α-Al$_{2}$O$_{3}$, nitrogen substituting for oxygen neighboring an oxygen monovacancy, ground-state structure at each charge state q; r²SCAN (remark: not checked against measurements); Ω$_{rel}$ at q = 0 2.6 Å3
P42/nmc tetragonal ZrO$_{2}$, La on 12.5% of cation sites, compensating O vacancies on 3.12% of O sites, σ = 0, single SQS configuration, Zr$_{28}$La$_{4}$O$_{62}$; r²SCAN (remark: not checked against measurements); theoretical electronic band gap (counting any defect levels) 4.31 eV
a-In–Ga–Zn–O with cation ratio In:Ga:Zn = 2:2:1, O atom (bonded to 1 In, 1 Ga and 1 Zn; 3.74 Å from the defect) at interstitial H (charge -1; as a hydroxyl; nearest metals Ga at 2.4 Å, In at 2.4 Å, Zn at 2.5 Å, Zn at 2.7 Å and In at 3.1 Å); HSE06 on r2SCAN geometries (remark: such values missed their lab check; a learned potential made the glass; metals trap two of the electrons, and in HSE06 such forms are almost never as stable as charge +1; includes a lasting rearrangement of the glass); oxygen-17 quadrupolar coupling C_Q 6.12 MHz
NH3 adsorbed on bare monoclinic HfO2(001), coverage 0.95 per nm², intact; r2SCAN+rVV10 (remark: the surface is metastable, as it has a lower form); deformation energy of the surface 0.20 eV; deformation energy of the adsorbate 0.01 eV; ΔE$_{int}$ of the deformed adsorbate and slab -1.85 eV; non-local dispersion part of the adsorption energy -0.17 eV; adsorption ΔZPE 0.12 eV; maximum harmonic frequency of the adsorbate 3540 1/cm
a free-standing (101) film of 4 cation layers cut from tetragonal (P42/nmc) ZrO2, indexed on a 3.6 × 3.6 × 5.2 Å cell, bare; one-shot HSE06 on r2SCAN+rVV10 orbitals and geometries (remark: not checked against measurements; the k-mesh can miss a band edge); mean ionization potential (IP) of the top and bottom surfaces 7.89 eV; EA (average of both surfaces) 2.43 eV; theoretical electronic band gap (counting any surface states) 5.46 eV
H at an interstitial site in amorphous In-Ga-Zn oxide (In:Ga:Zn = 1:3:6 at. ratio), defect charge 0, H bridging two Zn at 1.70 and 1.70 Å, H to nearest O 2.38 Å; r²SCAN (remark: a learned potential made the glass); Q$_{B}$(H) -0.33 e
FeH(CO)$_{3}$⁻ formation through loss of neutral CO in DEA to gaseous FeH(CO)$_{4}$; r2SCAN-D4//ωB97X-D3(BJ) (remark: not checked against measurements; the double hybrid and the other functionals disagree; a ground state's spin is unsure); thermodynamic threshold (T = 0 K) -0.27 eV
ferroelectric Pca2_1 Hf$_{0.5}$Zr$_{0.5}$O$_{2}$(001) film sandwiched between Mo(110) electrodes under short-circuit conditions, 8 cation planes thick, ordered alloy, bcc Mo strained to fit the film, abrupt single-domain model, polarization counted from cubic fluorite, with 1/2 O removed for each outermost cation at its top interface; TASK on r2SCAN+rVV10 geometries (remark: not checked against measurements; such voltages were far off in lab checks, mostly with the wrong sign); built-in voltage (Φ$_{Bn}$,top − Φ$_{Bn}$,bottom)/q at D = 0 -0.35 V
Mo (Im-3m), substitutional tin; r2SCAN + defect scattering theory; residual resistivity increase per at.% of defects, dilute limit 6.71 μΩ cm per at.%
a-SiO$_{2}$ with a surface OH coverage of 4.1 per nm², tetrakis(dimethylamido)titanium adsorbed, 1.45 nm² surface unit cell, gas-phase pressure of 10 Pa; transition-state theory on r2SCAN+rVV10 (remark: not checked against measurements; one patch of a glass that a learned potential made; the slab has a lower form); log10 θ$_{mol}$,eq (fractional, non-reactive) at 250 °C -4.5
a-In–Ga–Zn–O with cation ratio In:Ga:Zn = 5:1:6, Zn atom (neighbours O at 1.98, 2.00, 2.02 and 2.07 Å; nearest metal Zn at 2.71 Å; 1.96 Å from the defect) at an O vacancy (charge +1; the missing O was bonded to 1 In, 1 Ga and 2 Zn; nearest metals Ga at 1.9 Å, In at 2.0 Å, Zn at 2.0 Å, Zn at 2.8 Å and Zn at 2.9 Å); LAK on r2SCAN geometries (remark: a learned potential made the glass; it may ionize in a larger cell; this form is never the stable one in HSE06); s-orbital spin population in the atom's PAW sphere 0.006 electrons; p-orbital spin population in the atom's PAW sphere 0.008 electrons; local d spin magnetization in the PAW sphere 0.011 electrons
RhSc$_{3}$C$_{4}$ (Immm), r2SCAN-relaxed structure, a < b < c; LAK (remark: the lattice has imaginary phonons at 295 K in one or more functionals); specific Sharvin conductance, (001) plane 0.119 ×10¹⁵ S/m²; specific Sharvin conductance, (100) plane 0.491 ×10¹⁵ S/m²; specific Sharvin conductance, (010) plane 0.540 ×10¹⁵ S/m²; specific Sharvin conductance, (110) plane 0.495 ×10¹⁵ S/m²; specific Sharvin conductance, (101) plane 0.475 ×10¹⁵ S/m²; specific Sharvin conductance, (011) plane 0.514 ×10¹⁵ S/m²
a-In–Ga–Zn–O with cation ratio In:Ga:Zn = 2:1:3, O atom (bonded to 1 In and 3 Zn at 1.96 to 2.14 Å), no defects, quench #1; r2SCAN with semicore states (remark: such values missed their lab check; a learned potential made the glass); oxygen-17 quadrupolar coupling C_Q -2.02 MHz
reactant-side complex (gas-phase silylation, CuCl + Si$_{2}$H$_{6}$ → Cu(SiH$_{3}$) + SiH$_{3}$Cl), 2S+1 = 1; ωB97M-V//ωB97X-D3(BJ) (remark: not checked against measurements); 298 K enthalpy referenced to the isolated reactants -101.1 kJ/mol
beta-Si$_{3}$N$_{4}$ (P6$_{3}$/m), phosphorus substituting for silicon neighboring the oxygen interstitial, charge -1, Cs symmetry, atom: the defect's P, with 1 O and 3 N as neighbours; r²SCAN; largest wavenumber from the one-atom partial Hessian (rest of the lattice frozen) 742 1/cm; Einstein wavenumber along the intermediate principal axis (all other atoms fixed) 643 1/cm; single-atom vibrational frequency in the softest direction with all other atoms frozen 596 1/cm
gas-phase reaction AlH2(OtBu) → AlH + tBuOH; ωB97M(2)//PBE0-D3(BJ) (remark: not checked against measurements); ΔH‡_298K for a single step 296.4 kJ/mol